{"compound": "cubic strontium titanate", "system": "vanadium at the Ti position, dopant: V, 25%", "method": "revPBE", "net spin moment of the cell [μB]": 1, "largest spin moment on one atom [μB]": 0.797}
{"compound": "Al2GaO6Sc", "space_group": "R3", "system": "neutral Al monovacancy (site 1 of 2), 40-site supercell", "method": "DFT (PBEsol)", "net spin moment of the cell [μB]": 2.999, "largest spin moment on one atom [μB]": 0.308}
{"compound": "SSeTeZn3", "space_group": "P3m1", "system": "neutral Zn monovacancy (next to 1 S and 3 Se), 36-site supercell", "method": "DFT (PBE)", "remark": "doubtful", "net spin moment of the cell [μB]": 0.000}
{"compound": "GeO8Si2Sn", "space_group": "C2/m", "system": "neutral Si monovacancy, 36-site supercell", "method": "DFT (PBEsol)", "remark": "doubtful: the moment doesn't fit the electron count, so bands are partly filled on this k-mesh", "net spin moment of the cell [μB]": 3.786, "largest spin moment on one atom [μB]": 0.484}
{"compound": "Cr2GeSe6Si", "system": "neutral Ge antisite on the Cr site in a sheet, 30-site supercell", "method": "DFT (PBEsol)", "remark": "doubtful: the moment doesn't fit the electron count, so bands are partly filled on this k-mesh", "net spin moment of the cell [μB]": 14.5, "largest spin moment on one atom [μB]": 2.812}
{"compound": "ordered Mg0.25Zn0.75O", "space_group": "P3m1", "system": "Li at the Mg position (site 1 of 2), dopant: Li, 16.7%", "method": "DFT (PBEsol)", "remark": "doubtful", "net spin moment of the cell [μB]": 0.347, "largest spin moment on one atom [μB]": 0.030}
{"compound": "ordered In0.8Al0.2As", "space_group": "Cm", "system": "neutral In monovacancy (site 2 of 4), 30-site supercell", "method": "PBE+D3", "remark": "doubtful: the moment doesn't fit the electron count, so bands are partly filled on this k-mesh", "net spin moment of the cell [μB]": 0.568, "largest spin moment on one atom [μB]": 0.181}
{"compound": "rutile-type manganese(II) fluoride", "system": "Fe at the Mn position, sublattice concentration 1/8", "method": "DFT (PBEsol)", "net spin moment of the cell [μB]": 0.999, "largest spin moment on one atom [μB]": 4.515}
{"compound": "ordered W0.5Mo0.5O3", "space_group": "P4cc", "system": "Nb at the W position, sublattice concentration 1/4", "method": "DFT (PBEsol)", "remark": "doubtful: the run may have ended in a false, metastable or unconverged electronic or spin state", "net spin moment of the cell [μB]": 0.002, "largest spin moment on one atom [μB]": 0.000}
{"compound": "InAlO2", "space_group": "P63/mmc", "system": "Pt substituting for In, 1 in 8", "method": "DFT (r2SCAN)", "remark": "doubtful", "net spin moment of the cell [μB]": 0.250, "largest spin moment on one atom [μB]": 0.033}
{"compound": "Na3Sc3Ag6As4P2", "space_group": "P321", "system": "neutral P vacancy, 36-atom cell", "method": "DFT-LDA", "remark": "doubtful: the moment doesn't fit the electron count, so bands are partly filled on this k-mesh", "net spin moment of the cell [μB]": 0.530, "largest spin moment on one atom [μB]": 0.053}
{"compound": "alpha-quartz germanium dioxide", "system": "neutral Ge monovacancy, 27-site supercell", "method": "PBE+D3(BJ)", "net spin moment of the cell [μB]": 4, "largest spin moment on one atom [μB]": 0.824}
{"compound": "Be3CuO4", "space_group": "Amm2", "system": "Cl at the O position (next to 4 Be), sublattice concentration 1/16", "method": "DFT (PBEsol)", "net spin moment of the cell [μB]": 0.003, "largest spin moment on one atom [μB]": 0.001}
{"compound": "delafossite LuAgO2", "space_group": "R-3m", "system": "Mn substituting for Ag, 1 in 7", "method": "DFT (r2SCAN)", "net spin moment of the cell [μB]": 4, "largest spin moment on one atom [μB]": 3.951}
{"compound": "Al3AsGa3P5", "space_group": "Pmm2", "system": "Si at the P position (site 1 of 3), sublattice concentration 1/10", "method": "PBE+D3", "remark": "doubtful", "net spin moment of the cell [μB]": 0.435, "largest spin moment on one atom [μB]": 0.054}
{"compound": "InPrPt4", "space_group": "F-43m", "system": "Pb at the In position, sublattice concentration 1/4", "method": "DFT (PBEsol)", "net spin moment of the cell [μB]": 7.735, "largest spin moment on one atom [μB]": 1.833}
{"compound": "ordered Ge2.5Si0.5N4", "space_group": "Pm", "system": "In at the Ge position (site 3 of 5), dopant: In, 10%", "method": "BLYP+D3", "remark": "doubtful: the moment doesn't fit the electron count, so bands are partly filled on this k-mesh", "net spin moment of the cell [μB]": 0.868, "largest spin moment on one atom [μB]": 0.358}
{"compound": "GeN4Si2", "space_group": "R3m", "system": "C at the N position (site 4 of 4), sublattice concentration 1/16", "method": "mBJ", "net spin moment of the cell [μB]": 1, "largest spin moment on one atom [μB]": 0.390}
{"compound": "tetragonal double perovskite GaO6SbSr2", "system": "neutral Sb monovacancy, 40-site supercell", "method": "DFT (r2SCAN)", "net spin moment of the cell [μB]": 5, "largest spin moment on one atom [μB]": 0.672}
{"compound": "LaO8P2Y", "space_group": "I-4m2", "system": "Ge at the P position (site 1 of 2), dopant: Ge, 16.7%", "method": "DFT-LDA", "remark": "doubtful: the moment doesn't fit the electron count, so bands are partly filled on this k-mesh", "net spin moment of the cell [μB]": 0.841, "largest spin moment on one atom [μB]": 0.128}
{"compound": "spinel Sn3N4", "space_group": "Fd-3m", "system": "In substituting for Sn (4-fold site), 1 in 12", "method": "HSEsol", "remark": "doubtful", "net spin moment of the cell [μB]": 1}
{"compound": "CaH12O6Br2", "space_group": "P321", "system": "neutral Br vacancy, 42-atom cell", "method": "DFT (PBEsol)", "remark": "doubtful: the moment doesn't fit the electron count, so bands are partly filled on this k-mesh", "net spin moment of the cell [μB]": 0.853, "largest spin moment on one atom [μB]": 0.018}
{"compound": "AlGaO6Sc2", "space_group": "R3", "system": "Zr at the Sc position (site 2 of 2), sublattice concentration 1/8", "method": "BLYP", "net spin moment of the cell [μB]": 0.972, "largest spin moment on one atom [μB]": 0.134}
{"compound": "AlGaO3", "space_group": "R-3", "system": "N at the O position, dopant: N, 8.33%", "method": "DFT (PBEsol)", "net spin moment of the cell [μB]": 1, "largest spin moment on one atom [μB]": 0.506}
{"compound": "ordered Ge0.5Si2.5N4", "space_group": "Pm", "system": "neutral Si monovacancy (site 4 of 5), 28-site supercell", "method": "DFT (PBEsol)", "remark": "doubtful: the moment doesn't fit the electron count, so bands are partly filled on this k-mesh", "net spin moment of the cell [μB]": 3.666, "largest spin moment on one atom [μB]": 0.350}
{"compound": "GaIn3O6", "space_group": "R3", "system": "neutral F interstitial, 40-atom cell", "method": "revPBE", "net spin moment of the cell [μB]": 1, "largest spin moment on one atom [μB]": 0.141}
{"compound": "BiCdClO2", "system": "neutral Bi monovacancy in a sheet, 20-site supercell", "method": "DFT (PBEsol)", "net spin moment of the cell [μB]": 1, "largest spin moment on one atom [μB]": 0.197}
{"compound": "alpha-lithium gallate", "system": "N at the O position, sublattice concentration 1/14", "method": "DFT (r2SCAN)", "net spin moment of the cell [μB]": 1, "largest spin moment on one atom [μB]": 0.529}
{"compound": "GaInSSe", "space_group": "P3m1", "system": "neutral Ga monovacancy (next to 1 Ga and 3 S), 32-site supercell", "method": "PBE+D3", "net spin moment of the cell [μB]": 0.999, "largest spin moment on one atom [μB]": 0.075}
{"compound": "sodium selenite", "space_group": "P321", "system": "neutral Se monovacancy, 36-site supercell", "method": "vdW-DF-C09", "net spin moment of the cell [μB]": 2, "largest spin moment on one atom [μB]": 0.645}
{"compound": "WS2", "system": "As substituting for S in a sheet, 12.5% As", "method": "DFT (r2SCAN)", "remark": "doubtful", "net spin moment of the cell [μB]": 0.438, "largest spin moment on one atom [μB]": 0.085}
{"compound": "cubic cesium hexafluoroaluminate", "system": "neutral Al monovacancy, 40-site supercell", "method": "DFT (PBE)", "net spin moment of the cell [μB]": 3, "largest spin moment on one atom [μB]": 0.395}